Calculations on Ge₃S₂Se₄ [P3̄m1, no. 164] with SCAN yield a density of states within about 0.2 eV of the Fermi level of 0.146 states/eV per atom.
With GGA-PBEsol, we obtain for GaAl₃Sb₄ [Pmm2, no. 25] a density of states within about 0.2 eV of the Fermi level of 0.596 states/eV per atom.
Calculations on ilmenite-type MnSnO3 [R-3] (+1.5% shear strain between [11-20] and [0001]) with GGA-PBEsol (remark: not the ground state; doubtful) yield a density of states within about 0.2 eV of the Fermi level of 0.037 states/eV per atom and a spin polarisation near the Fermi level of 86.56 %.
Calculations on K2NiF4-type La₂NiO₄ (pressure: 2 GPa) with GGA-PBE yield a density of states within about 0.2 eV of the Fermi level of 0.448 states/eV per atom, a spin polarisation near the Fermi level of -75.56 % and a largest spin moment on one atom of 0.849 μB. Measurements on La2NiO4 (phase not stated) at ambient pressure find an ordered moment of 1.68 μB (for Ni, neutron diffraction).
With GGA-PBEsol, we obtain for Au₄Pb₂P₃Sb [Cm, no. 8] (under uniaxial strain of -2% in the [100] direction) a density of states within about 0.2 eV of the Fermi level of 0.356 states/eV per atom, an energy relative to the unstrained cell of 3.603 meV/atom and a uniaxial stress, positive in tension of -2.410 GPa.
Calculations on TiWCr₂C₂ [P4mm, no. 99] (under uniaxial strain of +1.5% in the [110] direction) with GGA-PBE yield a density of states within about 0.2 eV of the Fermi level of 0.601 states/eV per atom.
Calculations on rubidium graphite (RbC₈) [P6/mmm, no. 191] (+2% biaxial (0001) strain at constant perpendicular cell length) with GGA-PBE yield a density of states within about 0.2 eV of the Fermi level of 0.249 states/eV per atom and a mean in-plane stress, positive in tension of 11.63 GPa.
With LDA, we obtain for GaB₂N₂As [P3m1, no. 156] (pressure: 10 GPa) a density of states within about 0.2 eV of the Fermi level of 0.049 states/eV per atom.